DFT results

MACE-MPA-0 (machine-learned potential) gives orthorhombic CoNiB (space group Fmmm) a bulk modulus of 242 GPa.
MACE-MPA-0 (machine-learned potential) predicts that TiNb2N3 (space group I4/mmm) has a bulk modulus of 285 GPa.
MACE-MPA-0 (machine-learned potential) gives GaBi (space group P63/mmc) (remark: doubtful: it relaxed to a cell whose proportions differ from the given one's by over 8%) a bulk modulus of 44 GPa.
PET-OMat-S (machine-learned potential) gives Pb2SiGe3 (space group P3m1) a bulk modulus of 43 GPa.
SevenNet-0 (machine-learned potential) predicts that Sc4AlN5 (space group Immm) has a bulk modulus of 212 GPa.
PET-MAD-S 1.6 (machine-learned potential) predicts that tetragonal Ge5HfN8 (space group I-4) (remark: doubtful: the cell is unstable against strain in DFT) has a bulk modulus of 187 GPa.
r2SCAN gives cubic Pd2Si (space group Fm-3m) a bulk modulus of 175 GPa.
PBEsol predicts that Sc2PbSnO6 (space group R3) has a bulk modulus of 147 GPa.
PBEsol gives 2H-AlP a bulk modulus of 87 GPa. Measurements on AlP (F-43m) find a bulk modulus of 95 GPa.
PET-MAD-S 1.6 (machine-learned potential) gives AgInCuSn (space group Pm) a bulk modulus of 65 GPa.
MACE-MPA-0 (machine-learned potential) predicts that hexagonal NbCrN2 (space group P-6m2) has a bulk modulus of 274 GPa.
r2SCAN gives tetragonal BeSeO4 (space group I-4) (on the lattice of BeSO4) a bulk modulus of 49 GPa.
PBEsol gives trigonal Ga2InN3 (space group P-3m1) a bulk modulus of 209 GPa.
SevenNet-l3i5 (machine-learned potential) gives rock salt LaSe (space group Fm-3m) a bulk modulus of 75 GPa. When it is measured, the bulk modulus is 74 GPa.
PBE gives trigonal CeCuGeH (space group P-3m1) a bulk modulus of 89 GPa.
PBE+D3(BJ) predicts that monoclinic MgCaCl4 (space group P2/m) has a bulk modulus of 21 GPa.